DFT results

According to PBE, the calcium selenide CaSe₂ in #58 has a computed band gap of 1.5 eV.